First-principles data

r²SCAN run on 4H-SiC [P63mc], S on C's site next to a vacancy of Si, in its lowest form at each charge (remark: the spin is unsure; not checked against measurements) finished: lowest eigenvalue of the elastic dipole tensor in charge state +1, with the Fermi level at the VBM (positive for lattice expansion) = 8.0 eV, second-largest principal value of the elastic dipole tensor P_ij at q = +1 with the Fermi level at the valence band edge (positive sign for expansion) = 13.1 eV, maximum eigenvalue of the elastic dipole tensor P_ij for q = +1 and E_F = E_VBM (positive = expansive) = 14.5 eV